Sr2Ca6PtAg [Fm-3m] / DFT-r2SCAN / interband ε2 (0.5 eV) 32 / interband ε2 (0.75 eV) 25 / interband ε2 (1 eV) 25 / interband ε2 (1.25 eV) 24 / interband ε2 (1.5 eV) 14 / interband ε2 (2 eV) 7.4
Sc2Ga2Al [Fdd2, No. 43] / DFT-r2SCAN / interband ε2 (3 eV) 12 / interband ε2 (5 eV) 12
LaNi4Ga [Cmmm, No. 65] / DFT-r2SCAN / interband ε2 (3 eV) 11 / interband ε2 (5 eV) 7.0
PdAgAuBi [F-43m] / DFT-r2SCAN / interband ε2 (0.5 eV) 6.1 / interband ε2 (0.75 eV) 6.8 / interband ε2 (1 eV) 19 / interband ε2 (1.25 eV) 35 / interband ε2 (1.5 eV) 32 / interband ε2 (2 eV) 38
Y4Ni4In [C2/m, No. 12] / DFT-r2SCAN / interband ε2 (3 eV) 11 / interband ε2 (5 eV) 5.0
La6In2NF [Fm-3m, No. 225] / r2SCAN+rVV10 / interband ε2 (0.5 eV) 45 / interband ε2 (0.75 eV) 29 / interband ε2 (1 eV) 27 / interband ε2 (1.25 eV) 24 / interband ε2 (1.5 eV) 27 / interband ε2 (2 eV) 18
La6N3SeS2 [C2/m, No. 12] / DFT-r2SCAN / interband ε2 (0.5 eV) 4.8 / interband ε2 (0.75 eV) 22 / interband ε2 (1 eV) 11 / interband ε2 (1.25 eV) 5.0 / interband ε2 (1.5 eV) 2.5 / interband ε2 (2 eV) 1.0
NiCo2Te6 [P-31m] / r2SCAN+rVV10 / interband ε2 (3 eV) 9.8 / interband ε2 (5 eV) 6.8